First-principles data

With N12, we obtain for Ba2ZnAl [Imm2] (remark: doubtful: the k-mesh, or the interpolation on it, may be too coarse) a density of states N(E) averaged over approximately EF ± 0.2 eV of 0.705 states/eV per atom and a Fermi velocity averaged over the Fermi surface of 3.744 10⁵ m/s. Calculations on KAu2PO4 [I-42m, No. 121] with DFT (PBEsol) yield a density of states N(E) averaged over approximately EF ± 0.2 eV of 0.108 states/eV per atom. With r2SCAN meta-GGA, we obtain for Ca2CrO4 [I4/mmm, No. 139] (under +4.5% shear between [110] and [001]) a density of states N(E) averaged over approximately EF ± 0.2 eV of 0.354 states/eV per atom, a DOS spin polarization near EF of 100 %, a maximum local spin moment of 1.942 Bohr magnetons, a strain-induced change in total energy of 6.709 meV/atom and a shear stress component of 4.086 GPa. With DFT-LDA, we obtain for dhcp Al a density of states N(E) averaged over approximately EF ± 0.2 eV of 0.397 states/eV per atom and a Fermi velocity averaged over the Fermi surface of 13.05 10⁵ m/s. Calculations on Co3Al2 [P4/mmm] with DFT (PBEsol) (remark: doubtful) yield a density of states N(E) averaged over approximately EF ± 0.2 eV of 0.678 states/eV per atom and a DOS spin polarization near EF of -28.65 %. Calculations on Ta3VNi2 [Fmm2, No. 42] with vdW-DF3-opt1 yield a density of states N(E) averaged over approximately EF ± 0.2 eV of 1.082 states/eV per atom. Calculations on L12 FePd3 (ε = -2.4% along [110], all other strain components zero) with DFT-LDA yield a density of states N(E) averaged over approximately EF ± 0.2 eV of 1.042 states/eV per atom, a Fermi velocity averaged over the Fermi surface of 2.568 10⁵ m/s, a DOS spin polarization near EF of -54.54 %, a maximum local spin moment of 3.185 Bohr magnetons, a strain-induced change in total energy of 9.776 meV/atom and a σ (uniaxial, tension positive) of -9.893 GPa. When unstrained FePd3 (AuCu3 type, Pm-3m) is measured, the ordered moment is 2.73 μB (for Fe, literature value, atomic order possibly incomplete). With HSEsol, we obtain for MgHfNi4 [F-43m, No. 216] a density of states N(E) averaged over approximately EF ± 0.2 eV of 0.481 states/eV per atom, a GH of 75.80 GPa, an aggregate Young's modulus Y (VRH) of 199.3 GPa, a C11 of 254.7 GPa, a C12 of 141.4 GPa and a C44 of 92.12 GPa. Calculations on AlB2-type ZrB2 (-1% uniaxial deformation along [0001]) with HSE06 hybrid DFT yield a density of states N(E) averaged over approximately EF ± 0.2 eV of 0.083 states/eV per atom, a strain-induced change in total energy of 1.368 meV/atom and a σ (uniaxial, tension positive) of -4.358 GPa. With DFT (PBEsol), we obtain for Sc2MnMoO6 [R3] (remark: doubtful) a density of states N(E) averaged over approximately EF ± 0.2 eV of 0.424 states/eV per atom, a DOS spin polarization near EF of -98.40 % and a maximum local spin moment of 3.991 Bohr magnetons. With GFN1-xTB (tight binding), we obtain for TiS [P-6m2, No. 187] (under an applied pressure of 4 GPa) a density of states N(E) averaged over approximately EF ± 0.2 eV of 1.777 states/eV per atom and a Fermi velocity averaged over the Fermi surface of 0.652 10⁵ m/s. Calculations on TiIr [P4/mmm, No. 123] with OFR2 yield a density of states N(E) averaged over approximately EF ± 0.2 eV of 0.928 states/eV per atom and a Fermi velocity averaged over the Fermi surface of 4.309 10⁵ m/s. Calculations on CdAsP [C2, No. 5] with SCAN+rVV10 yield a density of states N(E) averaged over approximately EF ± 0.2 eV of 0.273 states/eV per atom. With SOGGA, we obtain for VPd5 [Cmmm, No. 65] (biaxially strained by -2.4% in the (100) plane, cell otherwise fixed) a density of states N(E) averaged over approximately EF ± 0.2 eV of 0.991 states/eV per atom, a maximum local spin moment of 0.002 Bohr magnetons, a strain-induced change in total energy of 26.12 meV/atom and a ⟨σ∥⟩ (tension positive) of -13.16 GPa. With HSE06 hybrid DFT, we obtain for Fe2Si [P-3m1, No. 164] a density of states N(E) averaged over approximately EF ± 0.2 eV of 0.334 states/eV per atom, a DOS spin polarization near EF of -22.76 % and a maximum local spin moment of 2.974 Bohr magnetons. With mBEEF, we obtain for Mn2CrS6 [C2/m, No. 12] a density of states N(E) averaged over approximately EF ± 0.2 eV of 0.273 states/eV per atom, a DOS spin polarization near EF of 70.44 % and a maximum local spin moment of 3.175 Bohr magnetons. Calculations on TaNbAsBi [Cm, No. 8] with LAK yield a density of states N(E) averaged over approximately EF ± 0.2 eV of 0.221 states/eV per atom. Calculations on CoPtPd2Si5 [P3m1, No. 156] (ε = +3% along [0001], all other strain components zero) with r2SCAN meta-GGA yield a density of states N(E) averaged over approximately EF ± 0.2 eV of 0.348 states/eV per atom, a strain-induced change in total energy of 8.271 meV/atom and a σ (uniaxial, tension positive) of 5.573 GPa. With TPSS, we obtain for NbSi2O6 [P-31m, No. 162] (fixed NbGe2O6 cell) a density of states N(E) averaged over approximately EF ± 0.2 eV of 0.643 states/eV per atom. Calculations on FeSi-type RhSn with HSEsol yield a density of states N(E) averaged over approximately EF ± 0.2 eV of 0.180 states/eV per atom. With AM05, we obtain for CoNi8 [I4/mmm] a density of states N(E) averaged over approximately EF ± 0.2 eV of 1.393 states/eV per atom, a DOS spin polarization near EF of -76.46 % and a maximum local spin moment of 1.749 Bohr magnetons. With r2SCAN meta-GGA, we obtain for Sn3Te [P4/mmm, No. 123] (remark: doubtful) a density of states N(E) averaged over approximately EF ± 0.2 eV of 0.446 states/eV per atom and a Fermi velocity averaged over the Fermi surface of 8.193 10⁵ m/s. Calculations on Zr5NiZn4 [P4/mmm, No. 123] ((001) in-plane biaxial strain of +1.6%) with DFT (PBEsol) (remark: doubtful: the average over energy may be far from the value at the Fermi level itself, and can even change the other way) yield a density of states N(E) averaged over approximately EF ± 0.2 eV of 0.760 states/eV per atom. With r2SCAN+D4, we obtain for ordered In2S0.5Se2.5 [C2/m, No. 12] a density of states N(E) averaged over approximately EF ± 0.2 eV of 0.068 states/eV per atom.